{"compound": "CsMg2Cd2As3", "space_group": "P4mm", "system": "neutral Cs vacancy, 32-atom cell, from the pure elements", "method": "r²SCAN", "formation enthalpy [eV]": 3.13}
{"compound": "CuCrO₂", "space_group": "Cmcm", "system": "neutral Cr monovacancy, supercell size: 32 atoms, reference: pure elements", "method": "r²SCAN", "formation enthalpy [eV]": 6.32}
{"compound": "YFeIn₅", "space_group": "P4/mmm", "system": "neutral Y on the In site (12-fold site), supercell size: 28 atoms, reference: pure elements", "method": "PET-OMat-S (machine-learned potential)", "formation enthalpy [eV]": 0.31}
{"compound": "shandite-type Pd₃Pb₂Se₂", "system": "neutral Se monovacancy, supercell size: 28 atoms, reference: pure elements", "method": "SevenNet-l3i5 (machine-learned potential)", "formation enthalpy [eV]": 1.85}
{"compound": "K₂FeO₆I", "space_group": "Fm-3m", "system": "neutral O monovacancy, supercell size: 40 atoms, reference: pure elements", "method": "rVV10", "remark": "not the ground state; doubtful: it includes the strain energy of another functional's geometry", "formation enthalpy [eV]": 0.93}
{"compound": "RuCo₂Ni₃Al₆", "space_group": "I4mm", "system": "neutral Co on the Ni site (site 3 of 3), supercell size: 24 atoms, reference: pure elements", "method": "PET-OMat-S (machine-learned potential)", "formation enthalpy [eV]": 0.11}
{"compound": "langasite-type Ba₃Fe₃Si₂TaO₁₄", "system": "neutral Fe monovacancy, supercell size: 46 atoms, reference: pure elements", "method": "AM05", "remark": "not the ground state; doubtful: it includes the strain energy of another functional's geometry", "formation enthalpy [eV]": 4.56}
{"compound": "BaAuSn", "space_group": "Imm2", "system": "neutral O interstitial, 24-atom cell, from the pure elements", "method": "HSE", "remark": "doubtful: it includes the strain energy of another functional's geometry", "formation enthalpy [eV]": -2.62}
{"compound": "Sn3Ge2Si7", "space_group": "Cm", "system": "neutral Si vacancy (site 3 of 7), 36-atom cell, from the pure elements", "method": "PET-OMAD-S (machine-learned potential)", "formation enthalpy [eV]": 0.14}
{"compound": "Sc₅PS₄", "space_group": "Immm", "system": "neutral S monovacancy (site 2 of 2), supercell size: 30 atoms, reference: pure elements", "method": "GGA-PBEsol", "formation enthalpy [eV]": 3.95}
{"compound": "Cd4Se3Te", "space_group": "Amm2", "system": "neutral Se interstitial, 32-atom cell, from the pure elements", "method": "PET-OMat-S (machine-learned potential)", "formation enthalpy [eV]": 1.15}
{"compound": "Zr₈C₃N₄", "space_group": "C2/m", "system": "neutral C on the N site (site 3 of 3), supercell size: 30 atoms, reference: pure elements", "method": "PET-OMAD-S (machine-learned potential)", "formation enthalpy [eV]": 2.13}